At the r2SCAN meta-GGA level, MgO6Si2Zn [P3m1, trigonal] shows a hole effective mass (harmonic mean over directions) of 1.748 m_e and a median of the optical transition energies of 11.15 eV.